{"formula": "Ge(111) with a WC(10-10) overlayer, fit 2", "xc": "r2SCAN+rVV10", "shortest nearest-neighbour distance across the interface [Å]": 2.00, "interface dipole potential step ΔV [eV]": 0.528}